Computed values

- monoclinic Ba(OH)<sub>2</sub> (space group No. 9): r2SCAN meta-GGA net magnetic moment μ 0.00 μB/atom